thermal ALD of Ru on Ru(0001) from Ru(EtCp)2, then CH3CH2OH, doses: 10 Pa for 2 s then 100 Pa for 10 s, with 5 s purges
functional: a mean-field microkinetic model on r²SCAN+rVV10//rev-vdW-DF2 (worse than guessing on published processes)
remark: this model missed its lab check; the model has no sink for the precursor's carbon, so any that stays limits growth; no growth of Ru, with solid C favoured; that may be false, as this functional puts deposition too far uphill
net growth per cycle (GPC) of Ru at 100 °C: 0.00 atoms/nm²
net growth per cycle (GPC) of Ru at 200 °C: 0.00 atoms/nm²
net growth per cycle (GPC) of Ru at 300 °C: 0.00 atoms/nm²
net growth per cycle (GPC) of Ru at 400 °C: 0.00 atoms/nm²

gas-phase ion-pair formation e⁻ + Pd(acac)2 → Pd(acac)⁺ + acac⁻ + e⁻, acac: acetylacetonato
functional: PBE0-D3(BJ)//ωB97X-D3(BJ)
remark: not checked against measurements
minimum energy thermochemically required for the reaction at 0 K: 8.22 eV

underdense amorphous InGaZnO4 of density 5.24 g/cm³, H atom (neighbours Zn at 1.74 Å (which has 4 O); nearest O at 2.22 and 2.39 Å) with the most spin in its sphere at interstitial H (charge 0; as H on metal; nearest metals Zn at 1.7 Å, Zn at 2.3 Å, Zn at 2.9 Å, Ga at 3.1 Å and In at 3.4 Å)
functional: LAK on r²SCAN geometries
remark: a learned potential made the glass; this form is never the stable one in HSE06
s-channel spin population in the atom's projector augmented-wave sphere: 0.273 electrons

AlN (wurtzite), Er content 4.17% of cation sites, stress-free, one quasi-random Al46Er2N48 cell, lowest unconstrained path found for polarization reversal in 48 formula units
functional: r2SCAN meta-GGA
remark: not checked against measurements
transition-state energy for polarization switching, relative to the initial polar state: 80.9 meV per formula unit